At the GGA-PBEsol level, Cs3Rb2LiSb2 (R-3m) shows a formation energy of -0.44 eV per atom.

According to r2SCAN+SOC, PtWZr6 (I4/mmm) (uniaxial strain ∥ [110]: -1.6%) has a volume of 20.6 Å³ per atom.

According to r²SCAN, ZrCo2Ge2 (I4/mmm) has a formation energy of -0.43 eV per atom.

According to GFN1-xTB (tight binding), B2NP (I-42d) has an electron effective mass of 0.69 electron masses.

At the PBEsol0 level, CdInPS (R3m) (+2.4% uniaxial strain along [0001], other dimensions held) shows a computed band gap of 1.90 eV.

At the GGA-PBEsol level, RaLi2SiS4 (I-42m) shows an elastic Debye temperature of 279.2 K.

According to optB88-vdW, WTiS2Te2 (P-6m2) (uniaxial strain ∥ [11-20]: -1%) has a largest spin moment on one atom of 0.113 μB.

According to DFT-LDA, rutile VO2 (P42/mnm) has a density of states within about 0.2 eV of the Fermi level of 0.692 states/eV per atom, a spin polarisation near the Fermi level of 38.92 % and a largest spin moment on one atom of 0.712 μB.

At the PET-OMAD-S (machine-learned potential) level, In3AlAsSb3 (Pmm2) shows a lowest optical phonon at the zone centre (negative if imaginary) of 33.78 cm⁻¹.

At the r2SCAN+rVV10 level, SnAg2 (Cmcm) shows a density of states within about 0.2 eV of the Fermi level of 0.275 states/eV per atom.

At the HSE level, CdZnMg2Te4 (Pm) (+1.2% (001) biaxial strain) shows a computed smallest direct gap of 2.284 eV.

At the PBE0 level, Mg2SiO4 (Cmc2_1) (at p = 10 GPa) shows a computed band gap of 8.09 eV. Experimentally, Mg2SiO4 (forsterite, Pnma) at ambient pressure has a band gap of 8.8 eV (298 K, approximate value).

According to r²SCAN, HfCu4Zn (F-43m) has a lattice constant a of 6.846 Å, a density of 10.31 g/cm³, a mean distance to the nearest neighbour of 2.555 Å and a mean distance from Cu to its 6 nearest neighbours of 2.420 Å.

At the GGA-PBEsol level, PdZrTiHf (P4mm) shows a formation energy of -0.33 eV per atom.

At the r2SCAN+D3(BJ) level, BeHF (I2_12_12_1) (-3% (100) biaxial strain) shows an energy relative to the unstrained cell of 4.327 meV/atom and a mean in-plane stress, positive in tension of -2.416 GPa.

At the HSEsol level, Ni2NbSi2 (I4/mmm) (remark: without LO-TO splitting) shows a highest zone-center phonon of 564 cm⁻¹.